DFT results

Calculations on Cs₄CuNi₃As₄ in P1, triclinic with DFT (r2SCAN) yield a mean distance from Ni to its 5 nearest neighbours of 2.365 Å.